Computed values

At the r2SCAN with HSE06 band edges level, HfGa3 on top of H-terminated diamond(100) (remark: this method failed its lab check) shows a Schottky barrier to the conduction band of 5.01 eV and a Schottky barrier to the valence band of 0.29 eV.

At the r2SCAN with HSE06 band edges level, Pd2Ga on top of AlGaSb2(110) (remark: this method failed its lab check) shows a Schottky barrier to the conduction band of 0.46 eV and a Schottky barrier to the valence band of 0.38 eV.

At the r2SCAN with hybrid band edges level, Y0.6Be0.4O1.11N0.12 on top of 4H-SiC (remark: a learned potential made the glass; this method failed a lab check: barrier for electrons) shows a conduction band offset (insulator minus the semiconductor) of 0.402 eV.

At the r2SCAN with HSE06 band edges level, V2Ga5 on top of β-Ga2O3(100) (remark: this method failed its lab check) shows a Schottky barrier to the conduction band of 0.27 eV and a Schottky barrier to the valence band of 3.92 eV.

At the r2SCAN with HSE06 band edges level, Sc3CoC4 on top of O-terminated diamond(110) (remark: this method failed its lab check) shows a Schottky barrier to the conduction band of 3.36 eV and a Schottky barrier to the valence band of 1.94 eV.

According to r2SCAN with hybrid band edges, Hf0.8Er0.2O1.9 on top of indium phosphide (remark: a learned potential made the glass; this method failed its lab check; 4f levels left out) has a conduction band offset (insulator minus the semiconductor) of 2.725 eV and a valence band offset (barrier for holes from the semiconductor into the insulator) of 2.181 eV.

According to r2SCAN with HSE06 band edges, ScRh on GaAs(110) (remark: this method failed its lab check) has a Schottky barrier to the conduction band of 0.36 eV and a Schottky barrier to the valence band of 0.87 eV.

According to r2SCAN with HSE06 band edges, titanium nitride on top of F-terminated diamond(110) (remark: this method failed its lab check) has a Schottky barrier to the conduction band of 0.25 eV and a Schottky barrier to the valence band of 5.04 eV.

According to r2SCAN+rVV10 with HSE06 band edges, P6/mmm YSi2(10-10) on C2/m Lu2Si2O7(110) (remark: this method failed a lab check: a barrier's change between two metals on one substrate) has a Schottky barrier to the conduction band of 2.49 eV and a Schottky barrier to the valence band of 4.23 eV.

At the r2SCAN+rVV10 with HSE06 band edges level, rhombohedral aluminum fluoride (10-11) covered by fluorite-type nickel disilicide (111) (remark: this method failed a lab check: a barrier's change between two metals on one substrate) shows a Schottky barrier to the conduction band of 3.75 eV and a Schottky barrier to the valence band of 7.00 eV.

At the r2SCAN with HSE06 band edges level, ruthenium aluminide on top of gallium nitride (000-1) (remark: this method failed its lab check) shows a Schottky barrier to the conduction band of 1.24 eV and a Schottky barrier to the valence band of 1.92 eV.

According to r2SCAN+rVV10 with HSE06 band edges, a cobalt aluminide (110)/4H-structured silicon carbide (10−10) stack has a Schottky barrier to the conduction band of 1.60 eV.

At the r2SCAN with HSE06 band edges level, Ru2Si on ZnTe(110) (remark: this method failed a lab check: a barrier's change between two contacts on one III–V crystal; this method failed a lab check: a barrier's change between two nitrides or other such compounds on Si or Ge) shows a Schottky barrier to the conduction band of 1.13 eV and a Schottky barrier to the valence band of 0.83 eV.

According to r2SCAN with HSE06 band edges, LaPt5 on top of AlGaN2(000-1) (remark: this method failed its lab check) has a Schottky barrier to the conduction band of 2.98 eV and a Schottky barrier to the valence band of 1.20 eV.

At the r2SCAN with HSE06 band edges level, zirconium on top of Ga2AsP(001) (remark: this method failed a lab check: a barrier's change between two contacts on one III–V crystal; this method failed a lab check: a barrier's change between two nitrides or other such compounds on Si or Ge) shows a Schottky barrier to the conduction band of 0.66 eV and a Schottky barrier to the valence band of 1.14 eV.

At the r2SCAN+rVV10 with HSE06 band edges level, Fm-3m Ag(111) on Cc Cu2GeS3(010) (remark: this method failed a lab check: a barrier's change between two metals on one substrate) shows a Schottky barrier to the conduction band of 0.57 eV and a Schottky barrier to the valence band of 0.66 eV.

According to r2SCAN+rVV10 with HSE06 band edges, tetragonal zirconia(001) covered by orthorhombic nickel monosilicide (001) (remark: this method failed a lab check: a barrier's change between two metals on one substrate) has a Schottky barrier to the conduction band of 1.58 eV and a Schottky barrier to the valence band of 4.11 eV.

At the r2SCAN+rVV10 with HSE06 band edges level, orthorhombic aluminum tetraoxycarbide (010) covered by rutile iridium oxide (101) (remark: this method failed a lab check: a barrier's change between two metals on one substrate) shows a Schottky barrier to the conduction band of 2.03 eV and a Schottky barrier to the valence band of 3.18 eV.

According to r2SCAN+rVV10 with HSE06 band edges, P63/mmc Hf2S(10-10) on P42/mmc PtS(100) (remark: this method failed a lab check: a barrier's change between two metals on one substrate) has a Schottky barrier to the conduction band of 1.16 eV and a Schottky barrier to the valence band of 0.41 eV.

According to r2SCAN with HSE06 band edges, lithium on top of cadmium telluride (001) (remark: this method failed a lab check: a barrier's change between two contacts on one III–V crystal; this method failed a lab check: a barrier's change between two nitrides or other such compounds on Si or Ge) has a Schottky barrier to the conduction band of -0.56 eV and a Schottky barrier to the valence band of 1.80 eV.

According to r2SCAN+rVV10 with HSE06 band edges, a platinum(111)/polar orthorhombic hafnia-structured hafnium oxide (100) stack has a Schottky barrier to the conduction band of 2.53 eV. Experimentally, Pt on HfO2 has a Schottky barrier for electrons of 3.3 eV (film, from band gap minus valence band offset, XPS).

At the r2SCAN with HSE06 band edges level, gadolinium monosilicide on top of beryllium telluride (001) (remark: this method failed a lab check: a barrier's change between two contacts on one III–V crystal; this method failed a lab check: a barrier's change between two nitrides or other such compounds on Si or Ge; 4f levels left out) shows a Schottky barrier to the conduction band of 1.17 eV and a Schottky barrier to the valence band of 1.24 eV.

At the r2SCAN+rVV10 with HSE06 band edges level, tetragonal strontium hydride chloride (001) covered by CsCl-type SmRh(110) (remark: this method failed a lab check: a barrier's change between two metals on one substrate; 4f levels left out) shows a Schottky barrier to the conduction band of 1.01 eV and a Schottky barrier to the valence band of 4.03 eV.

At the r2SCAN with hybrid band edges level, Zr0.7Ta0.3O2.15 on top of 4H-SiC (remark: a learned potential made the glass; this method failed a lab check: barrier for electrons) shows a conduction band offset (insulator minus the semiconductor) of 0.472 eV.